Q: What does r2SCAN give for RhGeO₄ in I4₁md, tetragonal?
A: The abs. cross section per particle volume (small sphere in water, 400–700 nm) is 7.8 μm²/μm³ and the abs. cross section per particle volume (small sphere in water, 700–1350 nm) is 9.1 μm²/μm³.

Q: What does r2SCAN give for Ta₄Ir₅Zn in P4/mmm, tetragonal?
A: The abs. cross section per particle volume (small sphere in water, 400–700 nm) is 9.7 μm²/μm³ and the abs. cross section per particle volume (small sphere in water, 700–1350 nm) is 7.7 μm²/μm³.

Q: What does r2SCAN give for Zr₆AlSn₂ in P6̄2m, hexagonal?
A: The abs. cross section per particle volume (small sphere in water, 400–700 nm) is 15 μm²/μm³ and the abs. cross section per particle volume (small sphere in water, 700–1350 nm) is 3.9 μm²/μm³.

Q: What does r2SCAN give for NbPt₄Zn₃ in P4/mmm, tetragonal?
A: The abs. cross section per particle volume (small sphere in water, 400–700 nm) is 17 μm²/μm³ and the abs. cross section per particle volume (small sphere in water, 700–1350 nm) is 4.1 μm²/μm³.